Simulation summary

RPBE run on Ga₅Sr₆N(101̄4) in #167 (remark: on (10−14), N next to Sr, H to Ga and Sr) finished: DFT-RPBE energy of side-by-side NH₃ dissociation products = -1.31 eV
RPBE run on ordered Hf₀.₇₅Zr₀.₂₅C(100) in #221 (remark: on the HfC side of (100), N next to Hf, H to C) finished: DFT-RPBE energy of side-by-side NH₃ dissociation products = -0.05 eV